Calculated properties

rhombohedral Rh3Se8 (No. 148), after r2SCAN structural relaxation
functional: PBEsol
ballistic-limit conductance per cross-sectional area, current crossing the (0001) plane: 0.0948 ×10¹⁵ S/m²
ballistic-limit conductance per cross-sectional area, current crossing the (10-10) plane: 0.252 ×10¹⁵ S/m²
ballistic-limit conductance per cross-sectional area, current crossing the (11-20) plane: 0.249 ×10¹⁵ S/m²
ballistic-limit conductance per cross-sectional area, current crossing the (10-11) plane: 0.214 ×10¹⁵ S/m²

gas-phase reaction Cr(CO)5(NH3) → Cr(CO)5 + NH3
functional: CCSD(T)//PBE0-D3(BJ)
remark: the program warned about an electronic state
bond dissociation enthalpy at 298 K: 125.6 kJ mol⁻¹

clean molybdenum (110) versus OH-terminated amorphous HfO2 (6.7 OH/nm²), initial uptake of tetrakis(dimethylamido)hafnium after the inhibitor 3-hexyne (100 Pa; a layer with a one-molecule gap in each cell wherever it stays), gas-phase precursor at a pressure of 10 Pa
functional: transition-state theory on optB88-vdW//r2SCAN+rVV10 (no better than guessing on published processes)
remark: r2SCAN+rVV10 missed its lab check on sticking probabilities; first steps on ideal surfaces, not a film's selectivity; one patch of a glass that a learned potential made; this approach missed its lab check on selectivity; uptake on Mo(110) is rough
base-10 logarithm of the uptake rate on Mo(110) relative to HfO2 at 150 °C: -6.3
base-10 logarithm of the uptake rate on Mo(110) relative to HfO2 at 250 °C: -7.1
base-10 logarithm of the uptake rate on Mo(110) relative to HfO2 at 350 °C: -7.5

pair of neutral Ti and Pt atoms in vacuum, lowest state found, E(AB) − E(A) − E(B)
functional: scalar-relativistic PBE0
remark: not checked against measurements
interaction potential at an internuclear distance of 0.7 Å: 696.0 eV
interaction potential at an internuclear distance of 0.8 Å: 399.0 eV
interaction potential at an internuclear distance of 0.9 Å: 235.1 eV

amorphous indium gallium zinc oxide with an atomic ratio of In:Ga:Zn = 2:1:3, In atom (bonded to 6 O; 3.96 Å from the defect) at interstitial H (charge -1; as H on metal; nearest metals Zn at 1.6 Å, Zn at 1.7 Å, In at 2.9 Å, In at 3.1 Å and Zn at 3.3 Å)
functional: r²SCAN
remark: such values missed their lab check, which had only other elements; a learned potential made the glass; usually not the lowest form at this charge
¹¹⁵In C_Q: 284 MHz
asymmetry ηQ of the quadrupole coupling tensor: 0.38

gaseous TeI3⁻, anion of: tellurium triiodide
functional: ωB97M-V//ωB97X-D3(BJ)
GS spin multiplicity: 1

single Si adatom on bare Si(100), with buckled dimers (p(2×2))
functional: transition-state theory on rev-vdW-DF2 with r2SCAN+rVV10's prefactor
remark: the same calculation in r2SCAN+rVV10 missed its lab check on barriers; the search for paths was incomplete; probably depends on the cell's size
single-path hopping rate in the most favourable direction at 25 °C: 2600 s⁻¹
single-path hopping rate in the most favourable direction at 100 °C: 200000 s⁻¹
single-path hopping rate in the most favourable direction at 250 °C: 2.9e+07 s⁻¹
single-path hopping rate in the most favourable direction at 400 °C: 4.5e+08 s⁻¹

charge-compensated Gd/Sc co-doped polar orthorhombic ZrO2 (Pca2_1) with Gd on 3.12% and Sc on 3.12% of cation sites and vacancies on 1.56% of O sites, σ = 0, single SQS configuration, Zr30GdScO63
functional: PBEsol
average clamped static dielectric constant: 26.2
ε11^S (static, a = long axis): 22.3
clamped static relative permittivity along b: 28.2
ε33^S (static, polar axis c): 28.2

near-interface Si dangling bond (back bonds: 2 Si, 1 O) in HfSiO4 on Si(001), 0.6 Å into the Si from interface 2, the lower (001) face of Si against HfSiO4, total charge +1, reaction: Si-H + H on an anion → bare Si + H2
functional: r²SCAN
remark: one path at one site in one model; the reactants have a lower arrangement; the same calculation in HSE06 missed its lab check
E(initial) w.r.t. isolated neutral DB + gas-phase H2 + hole at E_VBM(Si): -0.53 eV

reaction Ru(PhEt)(chd)* → Ru(cyclo[CH2CHCHCHCHCH])(PhEt)* + H* on Ru(0001) precovered with 3.8 NH per nm², 1.59 nm² cell, PhEt: ethylbenzene, chd: 1,3-cyclohexadiene
functional: r2SCAN+rVV10//rev-vdW-DF2
remark: the same calculation in rev-vdW-DF2 missed its lab check on clean surfaces' barriers
forward barrier Ea,fwd, referenced to the adsorbed reactant: 1.19 eV
ΔEa,app (covered − clean), with gas-phase reference states: 0.51 eV

hexagonal lanthanum oxide, Zn_La defect, net spin moment: 2 μB for charge +1, 1 μB for charge 0
functional: DD-r2SCAN
remark: the same atoms are lower as another defect; from an extrapolated curve; such values missed their lab check
Franck–Condon shift dFC in charge state +1, from the geometry of charge state 0: 1.06 eV
mean number of phonons emitted (Huang–Rhys factor) on relaxing in charge state +1 from the charge 0 geometry: 39

N occupying the oxygen site in amorphous 2:3:1 In-Ga-Zn oxide, site-averaged (n = 5), defect anion environment 2 In + 1 Ga, EF at the conduction band minimum, reference states ½N2 and ½O2
functional: HSE06
remark: a learned potential made the glass; not checked against measurements, and a related check on crystals missed; a single hole may be bound too weakly
formation energy in charge state 0: 4.69 eV

α-alumina (No. 167), Ru_i defect, ground-state structure at each charge state q
functional: DD-r2SCAN
remark: the supercell may bias an open shell's anisotropy; not checked against measurements
algebraically smallest eigenvalue of Pij, the elastic dipole tensor, in the +1 charge state with EF at the valence-band edge (positive if the crystal expands): 20.0 eV
second-largest principal value of the elastic dipole tensor Pij at q = +1 with the Fermi level at the valence band edge (positive sign for expansion): 22.7 eV
largest principal value of the elastic dipole tensor in charge state +1 with the Fermi level at the VBM (positive for lattice expansion): 38.2 eV

clean Cu(111), reaction [C2F3O2]* + HfCl4 → Cl* + [C2F3O2]HfCl3* at a full inhibitor layer of CF3COOH (bound by CF3COOH → C2O2F3* + ½ H2; 6.1 per nm²), less one molecule per cell,, 1.48 nm² slab cell, gas phase at 10 Pa
functional: transition-state theory on r2SCAN+rVV10
remark: not checked against measurements; from a constrained structure, not a true saddle; the top may be a constrained point on the way into the layer; with estimated vibrations
base-10 logarithm of the Arrhenius A factor for reaction from the adsorbed precursor state in s⁻¹ at 250 °C: 13.6
log10 of the first-order rate constant for reaction of the adsorbed species, in s⁻¹, at 250 °C: 9.5

the reaction SiH2Cl* → SiH2* + Cl* on Si-terminated NiSi2(111)
functional: harmonic transition-state theory on r2SCAN+rVV10//rev-vdW-DF2
remark: the same calculation in rev-vdW-DF2 missed its lab check on barriers
log₁₀ of the forward rate constant kf (s⁻¹) at 200 °C: 4.1
log₁₀ of the forward rate constant kf (s⁻¹) at 300 °C: 5.5
log₁₀ of the forward rate constant kf (s⁻¹) at 400 °C: 6.5
log10 of the site-normalized backward rate constant in s⁻¹ at unit coverages, 300 °C: 4.3

hydroxylated MgO(111) with 13.1 bridging OH per nm², reaction O-H* + O-Mg(C5H5)* → (O)2Mg* + CpH (later ligand exchange; following O-H* + MgCp2 → O-Mg(C5H5)* + CpH; the grafted Mg is bonded to one O and two OH of the surface), surface cell area 0.91 nm²
functional: ωB97M-V//r2SCAN+rVV10
remark: not checked against measurements
E_rxn to fully separated products: 2.68 eV